Formula & Symmetry & Case & Functional & Remark & Result \\
\hline
tetragonal Ca$_2$ZnO$_2$Cl$_2$ & I4/mmm & - & SevenNet-0 (machine-learned potential) & - & lowest Γ-point phonon frequency excluding acoustic modes (imaginary reported as negative) 96.50 1/cm \\
cubic ScNiP & F-43m & - & MACE-MPA-0 (machine-learned potential) & - & lowest Γ-point phonon frequency excluding acoustic modes (imaginary reported as negative) 257.2 1/cm \\
trigonal Sn$_3$Pb$_3$Si$_2$ & P3m1 & - & SevenNet-l3i5 (machine-learned potential) & - & lowest Γ-point phonon frequency excluding acoustic modes (imaginary reported as negative) 17.91 1/cm \\
rhombohedral Sb$_3$Ga$_4$As$_7$ & R3m & - & PET-MAD-S 1.6 (machine-learned potential) & doubtful: the cells may differ in a second way, such as a distortion that only some of them made, so their differences needn't come from the stated change & lowest Γ-point phonon frequency excluding acoustic modes (imaginary reported as negative) 25.61 1/cm \\
orthorhombic MoAg & Cmmm & - & PET-OMat-S (machine-learned potential) & - & lowest Γ-point phonon frequency excluding acoustic modes (imaginary reported as negative) 116.8 1/cm \\
SnSe & - & nanosheet, +1% biaxial strain in its plane & PET-OMat-S (machine-learned potential) & - & lowest Γ-point phonon frequency excluding acoustic modes (imaginary reported as negative) 47.17 1/cm \\
InOCl & - & nanosheet, -1.2% biaxial strain in its plane & GGA-PBE & - & lowest Γ-point phonon frequency excluding acoustic modes (imaginary reported as negative) 67.71 1/cm \\
monoclinic CdHgZnTe$_3$ & Cm & - & PET-OMAD-S (machine-learned potential) & - & lowest Γ-point phonon frequency excluding acoustic modes (imaginary reported as negative) 26.70 1/cm \\
cubic Mg$_2$AgZn & Fm-3m & - & PET-OMAD-S (machine-learned potential) & - & lowest Γ-point phonon frequency excluding acoustic modes (imaginary reported as negative) 92.41 1/cm \\
tetragonal SnSi$_2$Ge$_3$ & I-4m2 & +3% biaxial strain in the (001) plane & r²SCAN & - & lowest Γ-point phonon frequency excluding acoustic modes (imaginary reported as negative) 70.88 1/cm \\
cubic SnF$_2$ & Fm-3m & on the lattice of PbF2 & LDA & - & lowest Γ-point phonon frequency excluding acoustic modes (imaginary reported as negative) -57.21 1/cm; orientationally averaged electronic relative permittivity ε$_r$,∞ 3.854; static refractive index n(0) averaged over directions 1.963; birefringence Δn (n$_e$ − n$_o$) 0.000 \\
trigonal Te & P3121 & - & PET-MAD-S 1.6 (machine-learned potential) & - & lowest Γ-point phonon frequency excluding acoustic modes (imaginary reported as negative) 84.36 1/cm \\
WS$_2$ & - & nanosheet, +2% biaxial strain in its plane & GFN1-xTB (tight binding) & - & lowest Γ-point phonon frequency excluding acoustic modes (imaginary reported as negative) 300.5 1/cm \\
tetragonal TiNbRu$_2$ & P4/mmm & -2.25% uniaxial strain along [110] & GGA-PBE & - & lowest Γ-point phonon frequency excluding acoustic modes (imaginary reported as negative) 128.1 1/cm \\
Sr3GeSe & P3m1 & - & MACE-MPA-0 (machine-learned potential) & - & lowest Γ-point phonon frequency excluding acoustic modes (imaginary reported as negative) 34.52 1/cm \\
3C-SiC & F-43m & -3% biaxial strain in the (001) plane & GGA-PBE & - & lowest Γ-point phonon frequency excluding acoustic modes (imaginary reported as negative) 805.2 1/cm \\
trigonal SnMoS$_3$Se & P3m1 & - & rVV10 & - & lowest Γ-point phonon frequency excluding acoustic modes (imaginary reported as negative) -78.41 1/cm \\
trigonal PtSe$_2$ & P-3m1 & on the lattice of PtS2 & PBE+D3(BJ) & - & lowest Γ-point phonon frequency excluding acoustic modes (imaginary reported as negative) 171.6 1/cm \\
cubic HfNiSi & F-43m & +1.5% biaxial strain in the (001) plane & GGA-PBEsol & - & lowest Γ-point phonon frequency excluding acoustic modes (imaginary reported as negative) 235.7 1/cm \\
B20 NiSi & P213 & - & PET-MAD-S 1.6 (machine-learned potential) & - & lowest Γ-point phonon frequency excluding acoustic modes (imaginary reported as negative) 113.1 1/cm \\
rhombohedral HgZnSeTe & R3m & -3% biaxial strain in the (10-10) plane & SevenNet-l3i5 (machine-learned potential) & - & lowest Γ-point phonon frequency excluding acoustic modes (imaginary reported as negative) 25.60 1/cm \\
tetragonal Ag$_2$CuAl & P4/mmm & at 4 GPa & GGA-PBEsol & - & lowest Γ-point phonon frequency excluding acoustic modes (imaginary reported as negative) 104.0 1/cm \\
hcp Cd & - & - & LDA & - & lowest Γ-point phonon frequency excluding acoustic modes (imaginary reported as negative) 38.80 1/cm \\
Zn4SnSiO8 & I-4 & - & rigid-ion Morse (force field) & - & lowest Γ-point phonon frequency excluding acoustic modes (imaginary reported as negative) 95.29 1/cm \\